## y-Y₂Si₂O₇, T = 600 K
r2SCAN meta-GGA results
median MFP of heat-carrying phonons: 24 nm
median speed of heat-carrying phonons: 3.6 km/s
thermal-conductivity-weighted median phonon lifetime: 5.3 ps

## GaAlS3 [Cc], at 300 K
r2SCAN meta-GGA results
median MFP of heat-carrying phonons: 96 nm
median speed of heat-carrying phonons: 2.7 km/s
thermal-conductivity-weighted median phonon lifetime: 30 ps